Computed values

With DFT-LDA, we obtain for Ca3SnSe4 (space group Pm-3m, No. 221) a volume of 24.9 Å³ per atom.
With DFT-LDA, we obtain for Cu2CdGeSe3Te (space group Cm, No. 8) a volume of 23.5 Å³ per atom.